reaction of adsorbed cyclo[C(CHCH)CHCHCHCH] with adsorbed O to adsorbed cyclo[C(CHC)CHCHCHCH] and OH on Ru(0001) | optB88-vdW//rev-vdW-DF2 (remark: the same calculation in rev-vdW-DF2 missed its lab check) | activation barrier from the separately adsorbed reactants: 1.50 eV
MoOCl4* + H* → MoOCl3* + HCl* on Mo(110) (10.7 H/nm² precoverage), 1.12 nm² cell | r2SCAN+rVV10//rev-vdW-DF2 (remark: the same calculation in rev-vdW-DF2 missed its lab check on clean surfaces' barriers; an adsorbed state may be short-lived; it may split as it lands; the layer rearranges into a higher form than its reference, and a lower one may exist; only an estimate, as no saddle converged) | activation barrier from the separately adsorbed reactants: 2.24 eV